Crystal; Space group; Case; Theory; Remark; Result
Ti3S3Se2Te; R3; -; PBEsol+DMFT; -; "largest paramagnetic-state d-shell local moment at long times 0.040 μB; highest instantaneous on-site magnetic moment of the d electrons 1.478 μB; effective mass enhancement 1.111"
TiGeAs; I4mm; -; PBEsol+DMFT; -; "largest paramagnetic-state d-shell local moment at long times 0.000 μB; highest instantaneous on-site magnetic moment of the d electrons 1.634 μB; effective mass enhancement 1.108"
ScFeO3; Amm2; -; PBEsol+DMFT; not the ground state; "largest paramagnetic-state d-shell local moment at long times 4.641 μB; highest instantaneous on-site magnetic moment of the d electrons 4.673 μB"
MoRu; Pmma; -; PBEsol+DMFT; -; "largest paramagnetic-state d-shell local moment at long times 0.124 μB; highest instantaneous on-site magnetic moment of the d electrons 1.780 μB; effective mass enhancement 1.151"
CoPt8; I4/mmm; pressure: 15 GPa; PBEsol+DMFT; -; "largest paramagnetic-state d-shell local moment at long times 1.700 μB; highest instantaneous on-site magnetic moment of the d electrons 1.954 μB"
TiCo5; Cmmm; -; PBEsol+DMFT; -; "largest paramagnetic-state d-shell local moment at long times 0.601 μB; highest instantaneous on-site magnetic moment of the d electrons 1.612 μB; effective mass enhancement 1.906"
NaScTi2O6; R3; -; PBEsol+DMFT; -; "largest paramagnetic-state d-shell local moment at long times 0.043 μB; highest instantaneous on-site magnetic moment of the d electrons 1.180 μB"
AgCuAsO4; I-4; shear strain of +3% between the [100] and [001] directions; PBEsol+DMFT; -; "largest paramagnetic-state d-shell local moment at long times 0.888 μB; highest instantaneous on-site magnetic moment of the d electrons 0.961 μB"
tetragonal PdO; P4_2/mmc; [001] axis strained uniaxially by +1%; PBEsol+DMFT; -; "largest paramagnetic-state d-shell local moment at long times 0.059 μB; highest instantaneous on-site magnetic moment of the d electrons 0.865 μB; effective mass enhancement 1.200"
CoB; Pnma; (001) in-plane biaxial strain of +1.6%, no out-of-plane cell relaxation; PBEsol+DMFT; -; "largest paramagnetic-state d-shell local moment at long times 0.091 μB; highest instantaneous on-site magnetic moment of the d electrons 1.414 μB; effective mass enhancement 1.296"
HfNb3P2; I4mm; -; PBEsol+DMFT; -; "largest paramagnetic-state d-shell local moment at long times 0.115 μB; highest instantaneous on-site magnetic moment of the d electrons 1.728 μB; effective mass enhancement 1.079"
NbTaV; Imma; -; PBEsol+DMFT; -; "largest paramagnetic-state d-shell local moment at long times 0.279 μB; highest instantaneous on-site magnetic moment of the d electrons 1.884 μB; effective mass enhancement 1.170"
Mn2Fe2HfZrSi4; C222; -; PBEsol+DMFT; -; "largest paramagnetic-state d-shell local moment at long times 2.537 μB; highest instantaneous on-site magnetic moment of the d electrons 2.923 μB"
Ni3Fe; I4/mmm; -; PBEsol+DMFT; -; "largest paramagnetic-state d-shell local moment at long times 2.415 μB; highest instantaneous on-site magnetic moment of the d electrons 2.677 μB"
NiAl4Pb; P4/mmm; -; PBEsol+DMFT; -; "largest paramagnetic-state d-shell local moment at long times 0.014 μB; highest instantaneous on-site magnetic moment of the d electrons 0.955 μB; effective mass enhancement 1.032"
Nb6PtGa; Pm-3; -; PBEsol+DMFT; -; "largest paramagnetic-state d-shell local moment at long times 0.191 μB; highest instantaneous on-site magnetic moment of the d electrons 1.741 μB; effective mass enhancement 1.139"
Mn6GaSn2Si3; Cmmm; -; PBEsol+DMFT; -; "largest paramagnetic-state d-shell local moment at long times 1.463 μB; highest instantaneous on-site magnetic moment of the d electrons 2.342 μB; effective mass enhancement 2.792"
CaMnCr4Se8; F-43m; -; PBEsol+DMFT; -; "largest paramagnetic-state d-shell local moment at long times 4.782 μB; highest instantaneous on-site magnetic moment of the d electrons 4.806 μB"
LaYMn2Co2As4; C222; in the LaYMn2Co2P4 lattice; PBEsol+DMFT; -; "largest paramagnetic-state d-shell local moment at long times 0.386 μB; highest instantaneous on-site magnetic moment of the d electrons 1.922 μB; effective mass enhancement 1.328"
NaRuPb2O6; R3; -; PBEsol+DMFT; -; "largest paramagnetic-state d-shell local moment at long times 0.940 μB; highest instantaneous on-site magnetic moment of the d electrons 1.841 μB; effective mass enhancement 1.961"
BaFeSO; P2_1/m; -; PBEsol+DMFT; -; "largest paramagnetic-state d-shell local moment at long times 3.765 μB; highest instantaneous on-site magnetic moment of the d electrons 3.800 μB"
cubic TiAl3; -; -; PBEsol+DMFT; -; "largest paramagnetic-state d-shell local moment at long times 0.156 μB; highest instantaneous on-site magnetic moment of the d electrons 1.655 μB; effective mass enhancement 1.130"
B19 TiPt; -; under biaxial strain of +1% in the (001) plane; PBEsol+DMFT; -; "largest paramagnetic-state d-shell local moment at long times 0.240 μB; highest instantaneous on-site magnetic moment of the d electrons 1.616 μB; effective mass enhancement 1.215"
Co2ZrGe2; I4/mmm; under biaxial strain of +0.8% in the (110) plane; PBEsol+DMFT; -; "largest paramagnetic-state d-shell local moment at long times 0.191 μB; highest instantaneous on-site magnetic moment of the d electrons 1.397 μB; effective mass enhancement 1.315"
NiPSe3; C2/m; under biaxial strain of +3.6% in the (001) plane; PBEsol+DMFT; not the ground state; "largest paramagnetic-state d-shell local moment at long times 1.818 μB; highest instantaneous on-site magnetic moment of the d electrons 1.880 μB"
HfMo2Si6; C222; -; PBEsol+DMFT; -; "largest paramagnetic-state d-shell local moment at long times 0.060 μB; highest instantaneous on-site magnetic moment of the d electrons 1.708 μB; effective mass enhancement 1.051"
ZrNbAl4; F-43m; -; PBEsol+DMFT; -; "largest paramagnetic-state d-shell local moment at long times 0.111 μB; highest instantaneous on-site magnetic moment of the d electrons 1.747 μB; effective mass enhancement 1.043"
Ru2SiGe3; P3m1; in the Sn2SiGe3 lattice; PBEsol+DMFT; doubtful: a control may not isolate what it is meant to, or may not be quite as described; "largest paramagnetic-state d-shell local moment at long times 0.126 μB; highest instantaneous on-site magnetic moment of the d electrons 1.477 μB; effective mass enhancement 1.133"
VH4O2Br2; C2/m; -; PBEsol+DMFT; not the ground state; "largest paramagnetic-state d-shell local moment at long times 2.971 μB; highest instantaneous on-site magnetic moment of the d electrons 3.048 μB"
NiRhF6; R-3; -2.4% biaxial strain in the (0001) plane; PBEsol+DMFT; -; "largest paramagnetic-state d-shell local moment at long times 1.890 μB; highest instantaneous on-site magnetic moment of the d electrons 1.919 μB"
rhombohedral LaCuO3; -; [0001] axis strained uniaxially by +2.4%; PBEsol+DMFT; -; "largest paramagnetic-state d-shell local moment at long times 0.103 μB; highest instantaneous on-site magnetic moment of the d electrons 0.941 μB; effective mass enhancement 1.318"
NiPd2Zn; Fm-3m; in the NiAu2Zn lattice; PBEsol+DMFT; -; "largest paramagnetic-state d-shell local moment at long times 0.907 μB; highest instantaneous on-site magnetic moment of the d electrons 1.035 μB"